Calculated properties

Compound  System  Theory  Lowest Wiberg bond order from Co to the ligand's O  Highest Wiberg bond order from Co to the ligand's O  WBI_min(Co–OH2)  Maximum Co–OH₂ Wiberg bond index
aqueous [Co(H3SiO4)2(H2O)4] complex  octahedral, quartet, ligand bound by 2 O, protonated at O ×6; ligand, in any protonation state: silicate  ωB97M-V/SMD//B3LYP-D4 with no outer waters  0.20  0.23  0.13  0.15